{"formula": "monoclinic CaPt₃O₆", "sg": "C2/m, no. 12", "xc": "DFT-r2SCAN", "volume [Å³/atom]": 14.0}
{"formula": "triclinic C₁₀H₁₇", "sg": "P1̄, no. 2", "xc": "HSE06+D3", "volume [Å³/atom]": 7.8}